r2SCAN molecular dynamics predicts that the recoil ejection of Al from the surface of clean Al(111) surface after addition of 3.6 O/nm² (Al launched straight out along the surface normal, E<sub>recoil</sub> = 6.779 eV, 6×Al-Al + 2×Al-O bonds, 0.61 Å under the highest atom, A = 0.83 nm², T = 0 K, one run) has a perpendicular kinetic energy E<sub>⊥</sub> of Al at 66.47 fs of 1.53 eV, a perpendicular kinetic energy E<sub>⊥</sub> of Al at 83.8 fs of 0.89 eV, a perpendicular kinetic energy E<sub>⊥</sub> of Al at 104.8 fs of 0.63 eV and a perpendicular kinetic energy E<sub>⊥</sub> of Al at 128.79 fs of 0.48 eV.